## Cs₄SnF₆ [Cm]
rVV10 results
E_f: -2.73 eV per atom

## Li₃Sn [Fm3̄m]
r2SCAN results
E_f: -0.42 eV per atom

## RbCrO₂ [I4̄2d]
r2SCAN results
E_f: -1.91 eV per atom

## Cu₆NiS₇ [P3m1]
r2SCAN results
E_f: -0.29 eV per atom

## LuCu₅S₄ [C2/m], no spin
PBE results
E_f: -0.56 eV per atom

## Ca₆MgTl₂ [Immm]
r2SCAN results
E_f: -0.27 eV per atom

## VTeSe [P3m1]
r2SCAN results
E_f: -0.65 eV per atom

## PbMn₂GeO₆ [R3]
r2SCAN+rVV10 results
E_f: -1.80 eV per atom

## Co₂As [Amm2]
r2SCAN results
E_f: 0.00 eV per atom
lab value: Co2As (phase not stated): formation enthalpy -39.7 kJ/mol (298.15 K)

## CuMgScS3 [R3m]
r2SCAN+rVV10 results
E_f: -1.52 eV per atom

## Ni₃In₂Pb [P6/mmm]
r2SCAN results
E_f: -0.13 eV per atom

## NaSrFe₂O₆ [Fm3̄m]
r2SCAN results
E_f: -1.82 eV per atom